DFT results

[PET-MAD-S 1.6+D3(BJ) (machine-learned potential)] Cd4Zn2S5Te in #156: c44 = 15.44 GPa, Poisson's ratio from the Hill-averaged bulk and shear moduli = 0.364, longitudinal sound speed in the polycrystalline material = 4.153 km s⁻¹, aggregate shear-wave velocity VS = 1.919 km s⁻¹, θD from elastic constants = 221.8 K
[PET-MAD-S 1.6 (machine-learned potential)] YAg2AlH8 in #82: c44 = 6.28 GPa, Poisson's ratio from the Hill-averaged bulk and shear moduli = 0.402, longitudinal sound speed in the polycrystalline material = 3.825 km s⁻¹, aggregate shear-wave velocity VS = 1.548 km s⁻¹, θD from elastic constants = 239.0 K
[MACE-MPA-0 (machine-learned potential)] ScRe6Ge6 in #191: c44 = 31.96 GPa, Poisson's ratio from the Hill-averaged bulk and shear moduli = 0.383, longitudinal sound speed in the polycrystalline material = 4.695 km s⁻¹, aggregate shear-wave velocity VS = 2.045 km s⁻¹, θD from elastic constants = 272.9 K
[MACE-MPA-0 (machine-learned potential)] BaAl2ZrO6 in P4/mmm: c44 = 125.8 GPa, Poisson's ratio from the Hill-averaged bulk and shear moduli = 0.241, longitudinal sound speed in the polycrystalline material = 7.459 km s⁻¹, aggregate shear-wave velocity VS = 4.356 km s⁻¹, θD from elastic constants = 649.2 K
[MACE-MPA-0 (machine-learned potential)] Sc3AlO6 in R-3: c44 = 91.14 GPa, Poisson's ratio from the Hill-averaged bulk and shear moduli = 0.291, longitudinal sound speed in the polycrystalline material = 8.744 km s⁻¹, aggregate shear-wave velocity VS = 4.749 km s⁻¹, θD from elastic constants = 706.9 K
[PET-OMat-S (machine-learned potential)] La3MnAl2O9 in P4/mmm: c44 = 114.2 GPa
[SevenNet-l3i5 (machine-learned potential)] MgCd2S2Se in #156: c44 = 13.87 GPa, Poisson's ratio from the Hill-averaged bulk and shear moduli = 0.352, longitudinal sound speed in the polycrystalline material = 4.124 km s⁻¹, aggregate shear-wave velocity VS = 1.971 km s⁻¹, θD from elastic constants = 221.7 K
[PET-OMat-S (machine-learned potential)] HfSiC2 in R3m: c44 = 21.41 GPa, Poisson's ratio from the Hill-averaged bulk and shear moduli = 0.347
[PET-OMat-S (machine-learned potential)] NiZnPb2 in P-3m1: c44 = 24.31 GPa, Poisson's ratio from the Hill-averaged bulk and shear moduli = 0.330, longitudinal sound speed in the polycrystalline material = 2.924 km s⁻¹, aggregate shear-wave velocity VS = 1.473 km s⁻¹, θD from elastic constants = 175.4 K
[MACE-MPA-0 (machine-learned potential)] PbSi11 in P3m1, on the lattice of GeSi11: c44 = 27.79 GPa
[PET-OMat-S (machine-learned potential)] MnPdNi6 in #123: c44 = 113.6 GPa
[PET-OMAD-S (machine-learned potential)] Cd2ZnS2Se in #156: c44 = 18.06 GPa, Poisson's ratio from the Hill-averaged bulk and shear moduli = 0.348, longitudinal sound speed in the polycrystalline material = 4.166 km s⁻¹, aggregate shear-wave velocity VS = 2.013 km s⁻¹, θD from elastic constants = 233.8 K
[PET-OMat-S (machine-learned potential)] ordered InTe0.5S0.5 in #166: c44 = 13.42 GPa, Poisson's ratio from the Hill-averaged bulk and shear moduli = 0.375, longitudinal sound speed in the polycrystalline material = 3.256 km s⁻¹, aggregate shear-wave velocity VS = 1.458 km s⁻¹, θD from elastic constants = 163.3 K
[PET-OMAD-S (machine-learned potential)] SnPbSi6 in #160: c44 = 29.97 GPa
[SevenNet-l3i5 (machine-learned potential)] Au2AgPd in #187: c44 = 25.66 GPa, Poisson's ratio from the Hill-averaged bulk and shear moduli = 0.406, longitudinal sound speed in the polycrystalline material = 3.562 km s⁻¹, aggregate shear-wave velocity VS = 1.415 km s⁻¹, θD from elastic constants = 184.1 K
[PBEsol] HgCd2Te3 in P3m1 (remark: doubtful): c44 = 8.86 GPa, Poisson's ratio from the Hill-averaged bulk and shear moduli = 0.373, longitudinal sound speed in the polycrystalline material = 2.913 km s⁻¹, aggregate shear-wave velocity VS = 1.310 km s⁻¹, θD from elastic constants = 135.3 K
[PET-MAD-S 1.6 (machine-learned potential)] ZrGe2N4 in #160: c44 = 88.64 GPa, Poisson's ratio from the Hill-averaged bulk and shear moduli = 0.312, longitudinal sound speed in the polycrystalline material = 7.133 km s⁻¹, aggregate shear-wave velocity VS = 3.730 km s⁻¹, θD from elastic constants = 554.2 K
[PET-OMat-S (machine-learned potential)] Fe2CoNi in #119: c44 = 87.91 GPa, Poisson's ratio from the Hill-averaged bulk and shear moduli = 0.382
[PET-MAD-S 1.6 (machine-learned potential)] SrCaO2 in R-3m, at 4 GPa: c44 = 79.64 GPa
[PET-MAD-S 1.6 (machine-learned potential)] CuGa2GeN4 in #187: c44 = 70.24 GPa
[PET-OMat-S (machine-learned potential)] Tl4Au6S5 in P31m: c44 = 0.97 GPa, Poisson's ratio from the Hill-averaged bulk and shear moduli = 0.399, longitudinal sound speed in the polycrystalline material = 1.166 km s⁻¹, aggregate shear-wave velocity VS = 0.478 km s⁻¹, θD from elastic constants = 52.22 K
[MACE-MPA-0 (machine-learned potential)] Mg6ZnS7 in #166: c44 = 41.01 GPa, Poisson's ratio from the Hill-averaged bulk and shear moduli = 0.248, longitudinal sound speed in the polycrystalline material = 6.647 km s⁻¹, aggregate shear-wave velocity VS = 3.848 km s⁻¹, θD from elastic constants = 489.0 K
[MACE-MPA-0 (machine-learned potential)] FeCo2Ni in #156: c44 = 50.78 GPa, Poisson's ratio from the Hill-averaged bulk and shear moduli = 0.331, longitudinal sound speed in the polycrystalline material = 5.553 km s⁻¹, aggregate shear-wave velocity VS = 2.791 km s⁻¹, θD from elastic constants = 415.6 K
[MACE-MPA-0 (machine-learned potential)] Ti2HfCN2 in #156: c44 = 185.3 GPa, Poisson's ratio from the Hill-averaged bulk and shear moduli = 0.238, longitudinal sound speed in the polycrystalline material = 7.846 km s⁻¹, aggregate shear-wave velocity VS = 4.603 km s⁻¹, θD from elastic constants = 692.5 K